Computed values

Task: estimate the DFT (r2SCAN) result for the (221) surface plane of cubic Li₃Cd (Pm3̄m).
Answer: work function 3.0 eV

Task: estimate the DFT (r2SCAN) result for the (211) surface plane of cubic Sm₂RhAg (Fm3̄m).
Answer: work function 3.1 eV

Task: estimate the DFT (r2SCAN) result for the (141) surface of Sc2NbC3 (Immm).
Answer: work function 3.4 eV

Q: What does DFT (r2SCAN) give for the (101̄4) surface plane of rhombohedral Zr₂BSe (R3̄m)?
A: The work function is 3.7 eV.

Task: estimate the r2SCAN+rVV10 result for the (043) surface plane of orthorhombic WTe₅ (Cmcm).
Answer: work function 4.5 eV

Q: What does DFT (r2SCAN) give for the (001) surface of C11b NbSi2 (I4/mmm)?
A: The work function is 4.2 eV.
In experiments on NbSi2 (P6222), the work function is 4.18 eV (298 K).

Task: estimate the DFT (r2SCAN) result for the (120) surface plane of orthorhombic LaWB₄ (Pbam).
Answer: work function 2.7 eV

Q: What does DFT (r2SCAN) give for the (101̄0) surface plane of trigonal Li₈Sb (P3̄m1)?
A: The work function is 2.6 eV.